A Cl atom (in Cl3Si; bonded to Si; one of 3 alike) of the adsorbed product of the step Ge-H* + SiCl4 → Ge-SiCl3* + HCl on (2×1)-reconstructed Ge(100) surface with each dimer atom capped by one H (coverage 0.78 × 10¹⁴ cm⁻²) was studied in r²SCAN ΔSCF on r²SCAN+rVV10 geometries (remark: its lab check passed, but had no case like this; the product may have lower forms), where its E$_B$(Cl 2p3/2) (adsorbate-free surface E$_{vac}$ = 0, calibrated to one experimental line) equals 204.35 eV.